Computed values

tetragonal Al₃Cu₁₂Si (P4/mmm) by DFT-r2SCAN -> net magnetization 0.00 μB/atom
tetragonal AgAl₃As₂Te₂ (P-4m2) by DFT-HSE06 -> net magnetization 0.00 μB/atom
orthorhombic La₂O₄Zn (Cmce) by r2SCAN+rVV10 -> net magnetization 0.00 μB/atom
rhombohedral Fe₃GaSc₂ (R-3m) by DFT-r2SCAN -> net magnetization 0.00 μB/atom
rhombohedral Ag₃As₂K₂Rb (R-3m) by r2SCAN+rVV10 -> net magnetization 0.00 μB/atom
tetragonal Ga₂NV₄ (I4₁/amd) by DFT-r2SCAN -> net magnetization 0.34 μB/atom
orthorhombic Ag₃AsS₄ (Pmn2₁) by HSE06+D3 -> net magnetization 0.00 μB/atom
orthorhombic Cs₂O₄Te (Pnma) by r2SCANh -> net magnetization 0.00 μB/atom
cubic Co₃Ga₇ (Im-3m) by DFT-r2SCAN -> net magnetization 0.00 μB/atom
cubic Fe₇Ir (Im-3m) by DFT-r2SCAN -> net magnetization 2.49 μB/atom
half-Heusler PtSbY by HSEsol -> net magnetization 0.00 μB/atom
orthorhombic GePY₂ (Cmcm) by DFT-HSE06 -> net magnetization 0.00 μB/atom
triclinic Mo₂N₇Sr₅ (P-1) by DFT-r2SCAN -> net magnetization 0.00 μB/atom
orthorhombic Ca₂CrFeO₅ (Pnma) by r2SCAN+U -> net magnetization 0.00 μB/atom
cubic AgHgSc₂ (Fm-3m) by r2SCAN+rVV10 -> net magnetization 0.00 μB/atom
tetragonal CCaMn (P4₂/nnm) by DFT-r2SCAN -> net magnetization 0.00 μB/atom
rhombohedral CTb₂Te (R-3m) by DFT-r2SCAN (remark: 4f moments left out) -> net magnetization 0.00 μB/atom
rhombohedral Ba₃O₈V₂ (R-3m) by DFT-HSE06 -> net magnetization 0.00 μB/atom
Mn2InCr3Se8 (R-3m) by DFT-HSE06 -> net magnetization 1.36 μB/atom
tetragonal CrO₆TaTi (P4₂nm) by r2SCAN+U -> net magnetization 0.00 μB/atom
hexagonal Al₅Cu₅Sc₂ (P-6m2) by DFT-r2SCAN -> net magnetization 0.00 μB/atom
EuRu2CP (Cmcm) by DFT-r2SCAN -> net magnetization 0.00 μB/atom
tetragonal GeIn₂Te (I-42d) by HSEsol -> net magnetization 0.00 μB/atom
tetragonal In₄Sb₂SeSn (I-42m) by r2SCAN+rVV10 -> net magnetization 0.00 μB/atom
trigonal AgBr₆K₂Rh (P-3m1) by r2SCAN+rVV10 -> net magnetization 0.00 μB/atom
triclinic MgO₁₀V₅ (P1) by r2SCAN+U -> net magnetization 0.44 μB/atom
DyCuSn2 (P4/nmm) by DFT-r2SCAN (remark: 4f moments left out) -> net magnetization 0.00 μB/atom
monoclinic C₆NbZr₅ (C2/m) by DFT-r2SCAN -> net magnetization 0.00 μB/atom
CsDyBeTe3 (Cmcm) by DFT-r2SCAN (remark: 4f moments left out) -> net magnetization 0.00 μB/atom
Ga3BO6 (Pnma) by DFT-r2SCAN -> net magnetization 0.00 μB/atom
orthorhombic Cd₃Nb₂O₈ (Cmce) by DFT-HSE06 -> net magnetization 0.00 μB/atom
tetragonal Pd₅SeZn (P4/mmm) by DFT-r2SCAN -> net magnetization 0.00 μB/atom